Simulation summary

Task: estimate the PBEsol on rescaled r2SCAN geometries result for the Cl_i defect in Ta2AlC (tantalum aluminum carbide) in P63/mmc (in 1 bar HCl + 1 bar H2, provided no compound precipitates) (remark: not checked against measurements).
Answer: log10 of the chlorine solubility (atoms per host atom) at 100 °C -44.6, log10 of the chlorine solubility (atoms per host atom) at 400 °C -27.3 and log10 of the chlorine solubility (atoms per host atom) at 800 °C -19.2

Q: What does RPBE on rescaled r2SCAN geometries give for the Cl_i defect in Ag in Fm-3m (Cl2 partial pressure of 1 bar, provided no compound precipitates) (remark: not checked against measurements)?
A: The log10 of the chlorine solubility (atoms per host atom) at 100 °C is -33.5, the log10 of the chlorine solubility (atoms per host atom) at 400 °C is -20.6 and the log10 of the chlorine solubility (atoms per host atom) at 800 °C is -14.5.

Task: estimate the RPBE on rescaled r2SCAN geometries result for the Cl_i defect in Ti in P63/mmc (in 1 bar HCl + 1 bar H2, provided no compound precipitates) (remark: not checked against measurements).
Answer: log10 of the chlorine solubility (atoms per host atom) at 100 °C -17.8, log10 of the chlorine solubility (atoms per host atom) at 400 °C -12.3 and log10 of the chlorine solubility (atoms per host atom) at 800 °C -9.6